an O vacancy near the interface of orthorhombic Hf0.5Zr0.5O2(100) on amorphous Al2O3, 5.8 Å into the orthorhombic Hf0.5Zr0.5O2 from interface 2, at a site bonded to 2 Hf + 1 Zr / DFT (r2SCAN) (remark: one site in one model; shallow levels aren't counted) / lowest-energy charge state with the Fermi level at the valence-band maximum of orthorhombic Hf0.5Zr0.5O2 2 e / favored charge state at E_F = E_C of orthorhombic Hf0.5Zr0.5O2 0.00 e